Simulation summary

Crystal; Space group; System; Functional; Result
ditantalum pentoxide; C2, No. 5; -; r2SCAN; "dω/dP of the highest-frequency phonon -3.6 cm-1/GPa; γ_i of the highest-frequency mode -0.24; minimum of −∂ln ω_i/∂ln V over modes with ω_i ≥ 50 cm-1 -0.82; B_0 51 GPa"
BaTeO4; P21/c; at 300 K; r2SCAN; "median mean free path of heat carriers 16 nm; median group speed of heat-conducting phonon modes 1.9 km/s; median heat-carrier lifetime 8.5 ps"
magnesium orthostannate; Pbam, No. 55; -; r2SCAN; "root mean square displacement (RMSD) of O along the crystallographic a axis at 298 K 0.072 angstrom; rms vibrational amplitude of O in the b direction at 298 K 0.072 angstrom; u_rms,∥c(O, 298 K) 0.069 angstrom"
Rb2SnAs2; Ibam, No. 72; evaluated at temperature T = 300 K; r²SCAN+rVV10; "median mean free path of heat carriers 8.8 nm; median group speed of heat-conducting phonon modes 1.6 km/s; median heat-carrier lifetime 5.0 ps"
titanium niobate; Cm, No. 8; CB electrons; HSE06 with spin–orbit coupling; "maximum PF/τ at 300 K 5.1 ×10¹⁰ W/(m K² s); maximum PF/τ at 600 K 10 ×10¹⁰ W/(m K² s); maximum PF/τ at 900 K 14 ×10¹⁰ W/(m K² s)"
disodium phosphonate; P2_1/c, No. 14; CB electrons; HSE06 with spin–orbit coupling; "maximum PF/τ at 300 K 7.5 ×10¹⁰ W/(m K² s); maximum PF/τ at 600 K 16 ×10¹⁰ W/(m K² s); maximum PF/τ at 900 K 21 ×10¹⁰ W/(m K² s)"
SrGa4O7; Pmn2_1, No. 31; -; r2SCAN; "Froehlich coupling parameter of the electron polaron 2.78; E_b (electron polaron) 116 meV; electron-polaron mass m_pol 0.63 mₑ; mean polar LO phonon energy 40 meV"
ordered Mg0.5Cd0.5Te; Pmn2_1, No. 31; holes; r²SCAN with spin–orbit coupling; "thermopower at 300 K for a doping level of 1e+18 cm⁻³ 465 μV K⁻¹; thermopower at 300 K for a doping level of 1e+19 cm⁻³ 278 μV K⁻¹; thermopower at 300 K for a doping level of 1e+20 cm⁻³ 135 μV K⁻¹; thermopower at 300 K for a doping level of 1e+21 cm⁻³ 38 μV K⁻¹"